* H6 Na1 Os1 Sc1 (F-43m, cubic): r2SCAN lowest optical phonon frequency at Γ (imaginary shown as negative) 164.6 cm-1, direction-averaged optical dielectric constant 5.765, static refractive index n(0) averaged over directions 2.401, extraordinary minus ordinary refractive index 0.000
* Cs3 F1 O4 Te1 (P-43m, cubic): HSEsol+SOC calculated energy band gap 4.96 eV
* Ca4Au4Sb3As (Imm2): PBEsol (remark: without LO-TO splitting) highest phonon wavenumber at q = 0 (without LO–TO splitting) 203 cm-1
* Hf2 In1 Mg1 (Fm-3m, cubic): PBEsol lowest optical phonon frequency at Γ (imaginary shown as negative) 100.0 cm-1